First-principles data

Q: What does r2SCAN+D4 give for BeHgZnS3 in Imm2 (+0.75% biaxial strain in the (100) plane)?
A: The volume per atom is 19.5 Å³/atom.